Simulation summary

[rev-vdW-DF2] Sc3In3Ga2N8 (P2/m) (remark: doubtful): orientationally averaged effective hole mass (harmonic average) = 0.481 m0
[PBEsol+U] Mg4BeSe2Te3 (Imm2) (remark: doubtful): orientationally averaged effective hole mass (harmonic average) = 0.478 m0
[DFT (r2SCAN)] monoclinic BAl3P3As (Pm): orientationally averaged effective hole mass (harmonic average) = 0.372 m0
[DFT (r2SCAN)] Ba4PbO5 (I4) (remark: doubtful): orientationally averaged effective hole mass (harmonic average) = 1.429 m0
[TASK] orthorhombic Cd5MgS4Te2 (Pmm2): orientationally averaged effective hole mass (harmonic average) = 0.554 m0
[DFT-PBEsol] trigonal Ca3SrNb2O9 (P-3m1) (remark: doubtful): orientationally averaged effective hole mass (harmonic average) = 1.844 m0
[r2SCAN+rVV10] monoclinic ordered WS0.5Te0.25Se1.25 (Cm): orientationally averaged effective hole mass (harmonic average) = 0.860 m0, frequency of the highest optical mode at Γ in the computed cell = 414.3 cm-1, ΔE_mix vs. P3m1 W2STe3 and P3m1 W2SSe3 = 8.024 meV per atom
[rev-vdW-DF2] K2PbSeTe (P21/m): orientationally averaged effective hole mass (harmonic average) = 0.666 m0